formula, symmetry, system, method, remark, defect formation energy [eV]
trigonal Y3PtPd2In3, P31m, "neutral V_Pd, 27-atom simulation cell, with respect to the elemental phases", r2SCAN+SOC, doubtful: it includes the strain energy of another functional's geometry, 2.24